Simulation summary

| Crystal | Space group | Case | experiment | Method | Conduction band minimum below the vacuum level [eV] |
|---|---|---|---|---|---|
| α-quartz SiO2 | P3221 | (0001) surface, 9.1 Å film | SiO2 (phase not stated): electron affinity 0.9 eV | HSE06@PBE | 4.12 |